DFT-LDA run on InSb in P3m1, neutral In vacancy, 36-atom cell, Sb-rich (remark: doubtful: it includes the strain energy of another functional's geometry) finished: defect formation energy = 2.92 eV
WC run on HfTaC2 in R-3m, neutral C vacancy (next to 6 Hf), 32-atom cell, from the pure elements (remark: doubtful: it includes the strain energy of another functional's geometry) finished: defect formation energy = 1.71 eV
r2SCAN meta-GGA run on TaNb2N3 in P-6m2, neutral Nb vacancy, under +1.5% of biaxial strain in the (0001) plane, 24-atom cell, from the pure elements (remark: doubtful: it includes the strain energy of another functional's geometry) finished: defect formation energy = 3.88 eV
MACE-MPA-0 (machine-learned potential) run on WMo3C4 in Pmm2, neutral Mo vacancy (site 1 of 2), 32-atom cell, from the pure elements finished: defect formation energy = 4.45 eV
r2SCAN meta-GGA run on Nb3MoCN2 in I4mm, neutral N on the C site, 35-atom cell, from the pure elements finished: defect formation energy = -1.33 eV
MS2 run on NbSi2C3 in P3m1, neutral Si on the Nb site, 24-atom cell, from the pure elements (remark: doubtful: it includes the strain energy of another functional's geometry) finished: defect formation energy = -0.63 eV
DFT (PBEsol) run on Ti3AlN4 in P3m1, neutral Al vacancy, 32-atom cell, from the pure elements finished: defect formation energy = 2.71 eV
WC run on InGa2Al3P6 in P31m, neutral Al vacancy, 36-atom cell, from the pure elements (remark: doubtful: it includes the strain energy of another functional's geometry) finished: defect formation energy = 5.06 eV
AM05 run on Sn2Si3C4Ge in Cm, neutral Ge on the Sn site (next to 3 C and 1 Ge), 30-atom cell, from the pure elements (remark: doubtful: it includes the strain energy of another functional's geometry) finished: defect formation energy = -0.41 eV
r2SCAN meta-GGA run on SnGe2SeTe2 in Cm, neutral Te on the Ge site (site 2 of 2), 24-atom cell, from the pure elements finished: defect formation energy = 1.28 eV
DFT (PBE) run on RuNiGeSi in P2_1, neutral Ge vacancy, 32-atom cell, from the pure elements (remark: doubtful: it includes the strain energy of another functional's geometry) finished: defect formation energy = 1.66 eV
DFT (PBEsol) run on Zr3CN2 in P-3m1, neutral Zr vacancy (next to 3 C and 3 N), 24-atom cell, from the pure elements finished: defect formation energy = 5.81 eV
DFT (PBE) run on rutile-type VF2, neutral interstitial H, 24-atom cell, V-rich finished: defect formation energy = 1.11 eV
SevenNet-l3i5+D3(BJ) (machine-learned potential) run on AgHF2 in R-3m, neutral F self-interstitial, 52-atom cell, from the pure elements finished: defect formation energy = -1.59 eV
DFT (PBEsol) run on In3Ga2AlN6 in Cm, neutral Ga vacancy (site 2 of 2), 36-atom cell, from the pure elements finished: defect formation energy = 7.38 eV
DFT (PBE) run on Hf2ZrSe6 in P-3m1, neutral Zr vacancy, 36-atom cell, from the pure elements (remark: doubtful: it includes the strain energy of another functional's geometry) finished: defect formation energy = 6.90 eV
DFT (PBE) run on MgCdSSe in Pmm2, neutral S on the Se site, 32-atom cell, from the pure elements (remark: doubtful: it includes the strain energy of another functional's geometry) finished: defect formation energy = -0.39 eV
DFT (PBE) run on HfMoN2 in P-6m2, neutral Mo vacancy, 32-atom cell, from the pure elements finished: defect formation energy = -0.34 eV
MS2 run on LiNbO3-type LiTaO3, neutral interstitial H, 40-atom cell, from the pure elements (remark: doubtful: it includes the strain energy of another functional's geometry) finished: defect formation energy = 1.61 eV
PBE+D3(BJ) run on BiSbSe2Te in R3m, neutral Te vacancy, 35-atom cell, from the pure elements finished: defect formation energy = 1.82 eV
PET-OMat-S (machine-learned potential) run on VPt2Si3 in Pmc21, neutral Pt-on-V antisite, 24-atom cell, from the pure elements finished: defect formation energy = 0.66 eV
DFT (PBE) run on Pd, neutral monovacancy, 27-atom cell, from the pure elements finished: defect formation energy = 1.29 eV [experimental value: Pd (fcc, Fm-3m): vacancy formation energy 1.85 eV]
r2SCAN meta-GGA run on tetragonal rutile VO2, neutral interstitial Li, 24-atom cell, V-rich (remark: doubtful: it includes the strain energy of another functional's geometry) finished: defect formation energy = -1.95 eV
DFT (PBEsol) run on YB6 in Pm-3m, neutral B vacancy, 28-atom cell, Y-rich finished: defect formation energy = 2.32 eV
SevenNet-l3i5 (machine-learned potential) run on SnGe3SSe3 in R3m, neutral Se vacancy (site 2 of 3), 32-atom cell, from the pure elements finished: defect formation energy = 1.58 eV
DFT (PBE) run on Pb3GeSi3C5 in P3m1, neutral Pb vacancy (site 1 of 3), 36-atom cell, from the pure elements finished: defect formation energy = 4.10 eV
MACE-MPA-0 (machine-learned potential) run on Mg2HgZnO4 in P4/mmm, neutral Mg vacancy, 32-atom cell, from the pure elements finished: defect formation energy = 3.47 eV
r2SCAN meta-GGA run on HfNbAlC in P-3m1, neutral C vacancy (next to 6 Nb), 32-atom cell, from the pure elements finished: defect formation energy = 3.30 eV
WC run on YScSi2O7 in C2, neutral Si self-interstitial, 33-atom cell, from the pure elements (remark: doubtful: it includes the strain energy of another functional's geometry) finished: defect formation energy = 4.68 eV
optB88-vdW run on Zr2GeSiO8 in I-4, neutral O interstitial, 24-atom cell, from the pure elements (remark: doubtful: it includes the strain energy of another functional's geometry) finished: defect formation energy = 2.51 eV
DFT (PBE) run on NbMoS2Se2 in P-6m2, neutral Mo vacancy, 24-atom cell, from the pure elements (remark: doubtful: it includes the strain energy of another functional's geometry) finished: defect formation energy = 4.97 eV
DFT (PBE) run on Ti2CN in P4/mmm, neutral N-on-C antisite, 32-atom cell, from the pure elements finished: defect formation energy = -1.60 eV